Calculated properties

When WMnF<sub>6</sub> [No. 148] is calculated with r2SCAN meta-GGA, the maximum local magnetic moment is 4.22 Bohr magnetons, the saturation magnetisation μ_0M_s is 0.31 T and the E(lowest non-FM order) − E(FM) is -38 meV per magnetic atom.

We ran r2SCAN meta-GGA on Zn<sub>2</sub>TlNaS<sub>4</sub> [No. 166] and found that its cell volume per atom is 21.0 A^3/atom.

When IrOs<sub>2</sub>LuB<sub>2</sub> [No. 65] (ISPIN = 1) is calculated with r2SCAN meta-GGA, the shear modulus is 137 GPa and the E is 353 GPa.

When anti-K2NiF4-type Ca<sub>4</sub>As<sub>2</sub>O (gap: HSE06, wavelength: 589, thickness: 500) is calculated with r2SCAN with independent particles and HSE06's gap, at 589 nm, the index of refraction at λ = 589 nm (if hν is below the direct bandgap) is 2.97 and the birefringence at 589 nm (if below the direct band gap) is 0.259.

We ran r2SCAN meta-GGA on Pb<sub>2</sub>TlKS<sub>3</sub> [No. 6] and found that its calculated bandgap energy is 0.84 eV.

In experiments on PbBr2 (Pnma), the density is 6.66 g/cm³ (given as specific gravity) and the cohesive energy is 2.4 eV per atom. When PbBr2 [P4/nmm] is calculated with r2SCAN+rVV10, the ρ is 6.70 g/cm³ and the crystal binding energy relative to isolated atoms is 2.99 eV/atom.

As measured, U3O7 (α) has a density of 11.41 g/cm³. We ran r2SCAN meta-GGA on U3O7 [Immm] and found that its ρ is 11.66 g/cm³, its energy relative to competing phases is 174 meV atom⁻¹, its crystal binding energy relative to isolated atoms is 7.02 eV/atom and its total DOS at the Fermi energy is 0.37 per eV per atom.

When CoMnTi2O6 [P1] is calculated with r2SCAN+U, the maximum local magnetic moment is 4.12 Bohr magnetons, the saturation magnetisation μ_0M_s is 0.22 T and the E(lowest non-FM order) − E(FM) is -15.8 meV per magnetic atom.

We ran r2SCAN+U on InFeCuO<sub>4</sub> [No. 8] and found that its maximum local magnetic moment is 3.83 Bohr magnetons and its saturation magnetisation μ_0M_s is 0.00 T.

We ran r2SCAN+rVV10 on BrCl (bromine monochloride) [No. 1] and found that its ρ is 3.14 g/cm³, its energy relative to competing phases is 77 meV atom⁻¹ and its crystal binding energy relative to isolated atoms is 1.45 eV/atom.

When BaCsAsP<sub>6</sub> [No. 1] is calculated with r2SCAN+rVV10, the formation energy is -0.56 eV/atom.

We ran HSE06 hybrid DFT on Sm4Fe3GeO12 [P1] (remark: 4f levels left out) and found that its calculated bandgap energy is 1.88 eV.